DFT results

Q: What does r2SCAN meta-GGA give for hydrogen interstitial (H_i) in amorphous In-Ga oxide with In:Ga = 3:1 (averaged over sites) (remark: a learned potential made the glass; not checked against measurements; some of its traps are shallow in r2SCAN, and may ionise in a larger cell)?
A: The hydride-to-hydroxyl conversion energy at charge -1 with two electrons trapped beside the OH is -0.44 eV.

Task: estimate the HSE06 (relaxed in HSE06) result for H_i defect in amorphous In-Ga-Zn oxide, cation ratio In:Ga:Zn = 3:1:1 (averaged over sites) (remark: a learned potential made the glass; not checked against measurements; some of its traps are shallow in r2SCAN, and may ionise in a larger cell).
Answer: hydride-to-hydroxyl conversion energy at charge -1 with two electrons trapped beside the OH -0.43 eV

Task: estimate the r2SCAN meta-GGA result for H_i defect in amorphous In-Ga-Zn oxide, cation ratio In:Ga:Zn = 2:1:1 (averaged over sites) (remark: a learned potential made the glass; not checked against measurements; some of its traps are shallow in r2SCAN, and may ionise in a larger cell).
Answer: hydride-to-hydroxyl conversion energy at charge -1 with two electrons trapped beside the OH -0.44 eV

Task: estimate the r2SCAN meta-GGA result for interstitial H in non-crystalline InGaZnO4 (averaged over sites) (remark: a learned potential made the glass; not checked against measurements; some of its traps are shallow in r2SCAN, and may ionise in a larger cell).
Answer: hydride-to-hydroxyl conversion energy at charge -1 with two electrons trapped beside the OH -0.30 eV

Q: What does DD-PBE0 give for hydrogen interstitial (H_i) in amorphous Ga-Zn oxide with Ga:Zn = 2:1 (averaged over sites) (remark: a learned potential made the glass; not checked against measurements; some of its traps are shallow in r2SCAN, and may ionise in a larger cell)?
A: The hydride-to-hydroxyl conversion energy at charge -1 with two electrons trapped beside the OH is -0.11 eV.

Q: What does r2SCAN meta-GGA give for H_i defect in amorphous In-Ga-Zn oxide, cation ratio In:Ga:Zn = 1:1:4 (averaged over sites) (remark: a learned potential made the glass; not checked against measurements; some of its traps are shallow in r2SCAN, and may ionise in a larger cell)?
A: The hydride-to-hydroxyl conversion energy at charge -1 with two electrons trapped beside the OH is -0.37 eV.

Task: estimate the DD-PBE0 result for hydrogen interstitial (H_i) in amorphous In-Zn oxide with In:Zn = 5:1 (averaged over sites) (remark: a learned potential made the glass; not checked against measurements; some of its traps are shallow in r2SCAN, and may ionise in a larger cell).
Answer: hydride-to-hydroxyl conversion energy at charge -1 with two electrons trapped beside the OH -0.53 eV

Q: What does HISS give for hydrogen interstitial (H_i) in amorphous In-Zn oxide with In:Zn = 1:1 (averaged over sites) (remark: a learned potential made the glass; not checked against measurements; some of its traps are shallow in r2SCAN, and may ionise in a larger cell)?
A: The hydride-to-hydroxyl conversion energy at charge -1 with two electrons trapped beside the OH is -0.35 eV.

Task: estimate the DD-PBE0 result for interstitial H in non-crystalline Ga2O3 (averaged over sites) (remark: a learned potential made the glass; not checked against measurements; some of its traps are shallow in r2SCAN, and may ionise in a larger cell).
Answer: hydride-to-hydroxyl conversion energy at charge -1 with two electrons trapped beside the OH -0.11 eV